First-principles data

formula & system & functional & net number of unpaired electrons at 1.4 Å & net number of unpaired electrons at 1.5 Å & net number of unpaired electrons at 1.6 Å & net number of unpaired electrons at 1.8 Å & net number of unpaired electrons at 2 Å \\
\hline
nickel–barium neutral-atom pair in isolation & lowest unrestricted SCF solution located & scalar-relativistic r2SCAN & 0.00 & 0.00 & 0.00 & 0.00 & 0.00 \\